Simulation summary

1. the aqueous half-reaction [Cu(SO3)(H2O)3] + e⁻ ⇌ [Cu(SO3)(H2O)]⁻ + 2 H2O, ligand, in any protonation state: sulfite: LC-ωPBE-D3(BJ)/SMD//B3LYP-D4 with no outer waters and a literature proton hydration energy (remark: the same calculation in ωB97M-V/SMD missed its lab check; the method's mean absolute error on like measurements is 0.44 V) standard reduction potential vs SHE 0.46 V
2. aqueous half-reaction [Cr(OH)3(H2O)3] + H⁺ + e⁻ ⇌ [Cr(OH)2(H2O)3] + H2O: ωB97M-V/SMD//B3LYP-D4 with no outer waters (remark: this method missed its lab check; the method's mean absolute error on like measurements is 0.49 V) standard reduction potential vs SHE -0.32 V